Calculated properties

thermal ALD of TiAl on Al-terminated γ-TiAl(110) from Ti(N(CH3)2)3Cp, then Al(CH3CH(CH2)CH3)3, doses: 10 Pa for 2 s then 100 Pa for 10 s, with 5 s purges / a mean-field microkinetic model on optB88-vdW//rev-vdW-DF2 (worse than guessing on published processes) (remark: this model missed its lab check; the model has no sink for the precursor's carbon, so any that stays limits growth; saturation is unsure, as dense layers rebuild the surface; the cycles deposit an excess of the co-reactant's metal, with solid AlN favoured; the co-reactant alone keeps depositing its own metal) / net areal density of Al atoms added per cycle at 200 °C: 1.1 atoms/nm² / net areal density of Ti atoms added per cycle at 200 °C: 0.036 atoms/nm²
Nb-doped 2H-WS2 (P63/mmc) with 2% of W sites substituted (3.7×10²⁰ cm⁻³), bulk layered crystal, periodic array of neutral dopants, at the undoped r2SCAN+rVV10 lattice, no spin-orbit coupling / TASK on r2SCAN+rVV10 geometries (remark: the same calculation in HSE06 missed its lab check) / calculated doping-induced band gap change between the host-like band edges: -0.032 eV